Zr2BrCl3 [Pnma]; HSEsol; calculated VBM–CBM gap: 0.73 eV
KRh3B2 [P6/mmm]; DFT (r2SCAN); ΔH_f: -0.31 eV/atom
Tl-2223 (Tl₂Ba₂Ca₂Cu₃O₁₀); DFT (r2SCAN); ΔH_f: -1.77 eV/atom
caesium cadmium triiodide (CsCdI₃) [Fmmm]; hybrid DFT (HSE06); net magnetization: 0.00 Bohr magnetons per atom
BaH(NH2) [P21/m]; DFT (r2SCAN); mass density: 4.07 g/cc; E_hull (compound itself excluded from the hull): -17 meV atom⁻¹; cohesive energy E_c: 3.40 eV/atom
Cs2HgSnTe4 [I-42m]; r2SCAN+rVV10; K_0: 19 GPa
LiRuGe [P3̄m1]; DFT (r2SCAN); net magnetization: 0.00 Bohr magnetons per atom
Ag₆Ni₅O₈ [P2/m]; DFT (r2SCAN); mass density: 7.78 g/cc; E_hull (compound itself excluded from the hull): 16 meV atom⁻¹; cohesive energy E_c: 4.06 eV/atom; density of states at the Fermi level: 0.20 per eV per atom
Rb3CuC4 [P63/mmc]; DD-r2SCANH with spin-orbit coupling; bandgap difference (lowest direct − fundamental, DD-r2SCANH): 0.00 eV
La₂MnVO₆ [R3̄], element: Mn; PBEsol+U+V; average linear-response Hubbard U: 7.52 eV; average metal–ligand intersite Hubbard V from linear response: 0.94 eV; fraction of d character at the top of the valence band in PBEsol+U+V: 33 %
KTlPb [P6₃/mmc]; hybrid DFT (HSE06); mass density: 6.03 g/cc
cupric nitrate (Cu(NO₃)₂) [P1̄]; DFT (PBEsol); maximum local moment m_max: 0.51 μB; magnetic polarization J: 0.00 T
Li₅Ni₂O₂F₅ [I4/mmm]; r2SCAN+U; mass density: 3.88 g/cc; E_hull (compound itself excluded from the hull): 32 meV atom⁻¹
Mn₂GeSe₄ [P4̄2m]; a test of r2SCAN's magnetic order (no splitting calculated); average altermagnetic spin splitting (HSE06): 0.000 eV
NaNi₂TeO₆ [C2]; r2SCAN+rVV10; mass density: 4.80 g/cc; E_hull (compound itself excluded from the hull): 31 meV atom⁻¹; cohesive energy E_c: 4.37 eV/atom
Sr2MnGaO5 [Ima2]; r2SCAN+rVV10; ΔH_f: -2.68 eV/atom